DFT results

We ran r²SCAN on an In atom (neighbours O at 2.08, 2.11, 2.17, 2.17, 2.29 and 2.59 Å; nearest metal In at 3.18 Å; 5.01 Å from the defect) at an O vacancy (charge +1; the missing O was bonded to 4 In; nearest metals In at 2.2 Å, In at 2.3 Å, In at 2.5 Å, In at 2.5 Å and Ga at 3.5 Å) in low-density amorphous structure of InGaZnO4 at 5.53 grams per cubic centimetre (remark: a learned potential made the glass; this form is never the stable one in HSE06) and found that its s-projected atomic spin population (PAW sphere) is 0.003 electrons, its spin-up minus spin-down p occupancy of the atom's PAW sphere is 0.002 electrons and its atomic d spin population ρd within the PAW radius is 0.001 electrons.